| compound | symmetry | system | functional | remark | formation energy [eV] |
|---|---|---|---|---|---|
| intermetallic YSc2Al | P4/mmm, No. 123 | neutral V_{Al}, 32-atom supercell, referenced to the pure elements | PET-OMAD-S (machine-learned potential) | - | 2.8 |
| intermetallic La3Cu4Zn7 | C2/m, No. 12 | neutral Zn_{Cu} (5-fold site), 28-atom supercell, referenced to the pure elements | MACE-MPA-0 (machine-learned potential) | - | -0.2 |
| intermetallic Mg5Ag6Al | C2/m, No. 12 | neutral Al_{Ag} (next to 6 Ag, 1 Al and 7 Mg), 24-atom supercell, referenced to the pure elements | GGA-PBEsol | - | 0.8 |
| intermetallic Ba2SrAg6 | P-31m, No. 162 | neutral C_{i}, 27-atom supercell, referenced to the pure elements | optPBE-vdW | doubtful: it includes the strain energy of another functional's geometry | 3.4 |
| Bi3Te2Se | P-3m1, No. 164 | neutral V_{Se}, 36-atom supercell, referenced to the pure elements | BEEF-vdW | doubtful: it includes the strain energy of another functional's geometry | 1.8 |
| ordered Ba0.75Ca0.25 | Fm-3m, No. 225 | neutral V_{Ca}, supercell size: 32 atoms, chemical potential limit: Ba-rich | HSE | doubtful: it includes the strain energy of another functional's geometry | 1.1 |
| intermetallic Sc3Pd2Zn3 | P-62m, No. 189 | neutral Pd_{i}, 24-atom supercell, referenced to the pure elements | vdW-DF-cx | doubtful: it includes the strain energy of another functional's geometry | -1.5 |
| intermetallic Mn2Pt9Sn | P4/mmm, No. 123 | neutral V_{Pt} (site 4 of 4), 24-atom supercell, referenced to the pure elements | MACE-MPA-0 (machine-learned potential) | - | 1.0 |
| K2RbH2F | I4/mmm, No. 139 | neutral V_{F}, 30-atom supercell, referenced to the pure elements | LDA | doubtful: it includes the strain energy of another functional's geometry | 6.8 |
| intermetallic WRuCu2Al6 | Amm2, No. 38 | neutral W_{Cu} (14-fold site), 30-atom supercell, referenced to the pure elements | GGA-PBEsol | - | 0.3 |
| double perovskite WCoCa2O6 | - | neutral V_{W}, 40-atom supercell, referenced to the pure elements | HSE | doubtful: it includes the strain energy of another functional's geometry | 11.6 |
| LaKSiSe4 | P21, No. 4 | neutral V_{Se} (site 2 of 4), 28-atom supercell, referenced to the pure elements | vdW-DF-cx | doubtful: it includes the strain energy of another functional's geometry | 2.4 |
| CdHgSe2 | I-42d | neutral Hg vacancy, 32-atom cell, from the pure elements | HSE | doubtful: it includes the strain energy of another functional's geometry | 3.3 |
| magnesium iridium zinc silicide Mg3Ir2ZnSi2 | P3m1, No. 156 | neutral V_{Ir} (site 2 of 2), 32-atom supercell, referenced to the pure elements | PET-MAD-S 1.6 (machine-learned potential) | - | 3.6 |
| yttrium scandium nitride YSc7N8 | Fm-3m, No. 225 | neutral V_{Sc} (site 1 of 2), 32-atom supercell, referenced to the pure elements | r²SCAN | - | 9.9 |
| intermetallic Au3Al2 | R-3m, No. 166 | neutral Al_{Au} (12-fold site), supercell size: 35 atoms, chemical potential limit: Au-rich | MACE-MPA-0 (machine-learned potential) | - | 0.8 |
| intermetallic TiNb14Al | P4/mmm, No. 123 | neutral V_{Nb} (site 2 of 5), 32-atom supercell, referenced to the pure elements | MACE-MPA-0 (machine-learned potential) | - | 2.2 |
| intermetallic SrNb6Sn6 | P6/mmm, No. 191 | neutral V_{Nb}, 26-atom supercell, referenced to the pure elements | GGA-PBEsol | - | 2.2 |
| InSn2Se4 | I-42d | neutral Sn-on-In antisite, 28-atom cell, from the pure elements | GGA-PBEsol | - | 0.5 |
| francium tin bromide FrSnBr3 | Pm-3m, No. 221 | neutral V_{Br}, 35-atom supercell, referenced to the pure elements | PET-MAD-S 1.6+D3(BJ) (machine-learned potential) | - | 2.8 |
| GeSi2 | P-4m2, No. 115 | neutral Ge_{Si} (site 4 of 5), supercell size: 48 atoms, chemical potential limit: Si-rich | GGA-PBEsol | - | 0.0 |
| Nb5TaAsP5 | P1, No. 1 | neutral V_{P} (site 2 of 5), 48-atom supercell, referenced to the pure elements | MACE-MPA-0 (machine-learned potential) | - | 3.3 |
| indium gallium aluminum antimonide In2GaAl3Sb6 | P1, No. 1 | neutral V_{In}, 36-atom supercell, referenced to the pure elements | LDA | doubtful: it includes the strain energy of another functional's geometry | 2.8 |
| RuK2F2Cl4 | C2/m, No. 12 | neutral H_{i}, 36-atom supercell, referenced to the pure elements | r2SCAN+rVV10 | doubtful: it includes the strain energy of another functional's geometry | 2.2 |